TPSS predicts that tetragonal PdNiCuIn in I-4m2, tetragonal has a formation energy of -0.23 eV per atom. DFT-HSE06 gives Na2TaBiO6 in R3 a formation energy of -1.87 eV per atom. DFT-HSE06 gives monoclinic Ag3BiSe4 in C2/m, monoclinic (remark: doubtful: it includes the strain energy of another functional's geometry) a formation energy of -0.14 eV per atom. DFT-HSE06 gives HfWRuC in P-6m2 a formation energy of -0.29 eV per atom. DFT-PBEsol gives trigonal Ti6Al2O in P-3m1, trigonal a formation energy of -0.90 eV per atom. DFT-HSE06 gives Ge3C in R3m (remark: doubtful: it includes the strain energy of another functional's geometry) a formation energy of 0.60 eV per atom. DFT (LDA) gives chalcopyrite ZnSnSb2 a formation energy of -0.03 eV per atom. PET-OMat-S (machine-learned potential) predicts that tetragonal Zn5Ag in P4/mmm, tetragonal has a formation energy of -0.01 eV per atom. vdW-DF2 gives Hg3Cd3SeTe5 in P3m1 a formation energy of -0.21 eV per atom. r2SCAN+rVV10+SOC predicts that monoclinic Li2CdSiSeTe3 in Cm, monoclinic has a formation energy of -0.68 eV per atom. SOGGA gives monoclinic Sn3Ge3Se3STe2 in Cm, monoclinic a formation energy of -0.29 eV per atom. DFT-HSE06 gives monoclinic MgV2S4 in C2/m, monoclinic (remark: doubtful: a missing or small moment may come from starting with too little spin, or none) a formation energy of -1.21 eV per atom. r2SCAN+D3(BJ)-ATM predicts that rhombohedral SnBiTe3 in R-3, rhombohedral has a formation energy of -0.21 eV per atom. rVV10 gives trigonal WReS3Se in P3m1, trigonal a formation energy of -0.54 eV per atom. rSCAN gives Sr2CN2ClBr in Cm (remark: doubtful: it includes the strain energy of another functional's geometry) a formation energy of -1.77 eV per atom. DFT-PBEsol predicts that orthorhombic ordered Ga0.5Al0.5BAs2 in Amm2, orthorhombic has a formation energy of 0.00 eV per atom. DFT-PBEsol gives cubic IrAsSe in P2_13, cubic a formation energy of -0.55 eV per atom. mBEEF gives cubic ordered PtAl0.25Ga0.75Ge in P-43m, cubic a formation energy of -0.67 eV per atom. BEEF-vdW predicts that cubic ZrRuNiZn in F-43m, cubic has a formation energy of -0.38 eV per atom. r2SCAN+SOC gives monoclinic BaSrPtCl in P2_1/m, monoclinic a formation energy of -1.53 eV per atom. DFT-PBEsol gives CdRh2In in Fm-3m a formation energy of -0.31 eV per atom. DFT (LDA) predicts that trigonal LuTiSbO6 in P312, trigonal (remark: doubtful: it includes the strain energy of another functional's geometry) has a formation energy of -2.91 eV per atom. DFT-PBEsol predicts that cubic Na3YO3 in Pm-3m, cubic has a formation energy of -2.17 eV per atom. DFT-PBEsol gives orthorhombic LiGaSn in Fmmm, orthorhombic a formation energy of -0.15 eV per atom. N12 gives triclinic ordered RbIBr0.5Cl0.5 in P-1, triclinic (superlattice with 2/2 periodicity) (remark: doubtful: it includes the strain energy of another functional's geometry) a formation energy of -1.21 eV per atom. DFT (LDA) gives hexagonal Ti2ZrAl6 in P6/mmm, hexagonal (remark: doubtful: it includes the strain energy of another functional's geometry) a formation energy of -0.35 eV per atom. DFT (LDA) predicts that trigonal Cu3Rh2Pt in P3m1, trigonal has a formation energy of 0.05 eV per atom. vdW-DF-cx gives LaRhSi in P4/nmm (remark: doubtful: it relaxed to a cell whose proportions differ from the given one's by over 8%) a formation energy of -0.93 eV per atom. DFT-PBEsol gives monoclinic ordered Al0.5In1.5GeS in C2, monoclinic a formation energy of -0.27 eV per atom. r2SCAN+SOC gives hexagonal HfMoN2 in P-6, hexagonal a formation energy of -1.17 eV per atom. DFT (LDA) predicts that tetragonal SrInN in P4/nmm, tetragonal has a formation energy of -0.87 eV per atom. vdW-DF3-opt1 predicts that monoclinic CdPb3Se2STe in Cm, monoclinic has a formation energy of -0.41 eV per atom.